Calculated properties

Compound; Symmetry; System; experimental value; Theory; Remark; Result
MoWAg₂CuAl₃; #6; superlattice period 2 + 2; -; r2SCAN meta-GGA; doubtful: the average over energy may be far from the value at the Fermi level itself, and can even change the other way; density of states N(E) averaged over approximately EF ± 0.4 eV 0.550 states/eV per atom
W₂HfVS₈; #25; superlattice period 1 + 1; -; TASK; doubtful: the average over energy may be far from the value at the Fermi level itself, and can even change the other way; density of states N(E) averaged over approximately EF ± 0.4 eV 0.402 states/eV per atom
AgRhCo; Pmm2; -; -; TM; -; "density of states N(E) averaged over approximately EF ± 0.4 eV 1.006 states/eV per atom; electron spin polarization in an energy window around EF -33.38 %; largest local spin magnetic moment μ_spin 1.986 Bohr magnetons"
Cr₄BC; #125; superlattice period 1 + 1; -; mBEEF; -; density of states N(E) averaged over approximately EF ± 0.4 eV 0.775 states/eV per atom
Fe₂Co₄ZnSi; #129; superlattice period 2 + 2; -; r2SCAN-L; -; "density of states N(E) averaged over approximately EF ± 0.4 eV 0.346 states/eV per atom; electron spin polarization in an energy window around EF 15.42 %; largest local spin magnetic moment μ_spin 2.754 Bohr magnetons"
Hf₂Zr₂CN₂; #3; superlattice period 2 + 2; -; LAK; -; density of states N(E) averaged over approximately EF ± 0.4 eV 0.463 states/eV per atom
NpAl₂; #191; -; NpAl2 (MgCu2 type, Fd-3m): ordered moment = 1.6 μB (for Np); HSE12s; -; "density of states N(E) averaged over approximately EF ± 0.4 eV 0.496 states/eV per atom; electron spin polarization in an energy window around EF 9.87 %; largest local spin magnetic moment μ_spin 3.849 Bohr magnetons"
Ag₂AlFeS₄; #82; -; -; DFT-LDA; -; "density of states N(E) averaged over approximately EF ± 0.4 eV 0.470 states/eV per atom; electron spin polarization in an energy window around EF -8.35 %; largest local spin magnetic moment μ_spin 3.158 Bohr magnetons"